Calculated properties

Task: estimate the r2SCAN+rVV10 result for the palladium platinum sulfide PdPt<sub>2</sub>S<sub>6</sub> [P3m1].
Answer: density 6.70 g/cm^3, ΔE vs. competing phases 34 meV per atom and energy of cohesion 4.28 eV per atom

Task: estimate the r2SCAN result for alpha-PbSnF<sub>4</sub> [P4/nmm].
Answer: high-frequency relative permittivity 3.70

Q: What does r2SCAN+rVV10 give for LaAsS [Pnma]?
A: The atomic volume is 23.7 Å3/atom.

Task: estimate the r2SCAN+rVV10, from the optical spectrum result for the zirconium bismuth antimonide Zr<sub>3</sub>Bi<sub>2</sub>Sb [Cmcm].
Answer: free-carrier plasma frequency ω<sub>p</sub> 2.33 eV